DFT results

formula  system  theory  remark  result
amorphous SiO2 film surface with an areal OH density of 4.1/nm²  tetrakis(dimethylamido)hafnium adsorbed on a full inhibitor layer of dichlorodimethylsilane (bound by SiMe2Cl2 + H* → SiC2H6Cl* + HCl; 2.8 per nm²), supercell area of 1.45 nm²  transition-state theory on optB88-vdW//r2SCAN+rVV10  not checked against measurements; one patch of a glass that a learned potential made; the slab has a lower form; with estimated vibrations  150 °C rate constant for desorption as the intact molecule, as log10(k/s⁻¹) 9.4; 250 °C rate constant for desorption as the intact molecule, as log10(k/s⁻¹) 11.3; 350 °C rate constant for desorption as the intact molecule, as log10(k/s⁻¹) 12.5
clean Ru(0001)  (cyclopentadienyl)tris(dimethylamido)hafnium adsorbed on a full inhibitor layer of isopropanol (bound by iPrOH → C3H7O* + ½ H2; 3.8 per nm²), supercell area of 1.57 nm²  transition-state theory on optB88-vdW//r2SCAN+rVV10  not checked against measurements; with estimated vibrations  150 °C rate constant for desorption as the intact molecule, as log10(k/s⁻¹) 10.6; 250 °C rate constant for desorption as the intact molecule, as log10(k/s⁻¹) 12.3